According to HSE06+D3, monoclinic CuHgInTe$_3$ (space group Cm) has a magnetic moment per atom of 0.00 μB/atom. According to r²SCAN, gamma-molybdenum monocarbide (space group P$\bar{6}$m2) has a minimum over directions of the phonon-limited resistivity ρ at 300 K (r2SCAN, with SOC correction if any) of 7.80 μΩ-cm.